Compound & Functional & Remark & Thermochemical threshold energy at 0 K [eV] \\
\hline
gas-phase ion-pair formation e⁻ + Ga(allyl)Me2 → Ga(allyl)Me⁺ + CH3⁻ + e⁻ & CCSD(T)//ωB97X-D3(BJ) & not checked against measurements & 9.11 \\
the gas-phase dissociative ionization e⁻ + HfH2F → HfH2 + F⁺ + 2 e⁻ & B2GP-PLYP-D3(BJ)//ωB97X-D3(BJ) & not checked against measurements; a structure keeps a stray imaginary mode & 24.52 \\
gas-phase ion-pair formation e⁻ + SiEtF3 → SiEtF2⁺ + F⁻ + e⁻ & r2SCAN-D4//ωB97X-D3(BJ) & not checked against measurements & 11.19 \\
the gas-phase dissociative ionization e⁻ + AsH2(OH) → AsH2 + OH⁺ + 2 e⁻ & CCSD(T)//ωB97X-D3(BJ) & not checked against measurements & 16.19 \\